{"compound": "a-SiO2 surface at a coverage of 4.1 OH/nm²", "system": "band of the Si-O stretch of OH bonded to Si (the lower in wavenumber of 2 such; one mode per cell) at the reacting site after the step O-H* + SiMe3(NMe2) → O-SiMe2(NMe2)* + CH4, supercell cross-section 1.5 nm²", "method": "r2SCAN+rVV10", "remark": "one small patch, and a learned potential made the glass; the product may have lower forms", "mean length of the stretching bonds [Å]": 1.625}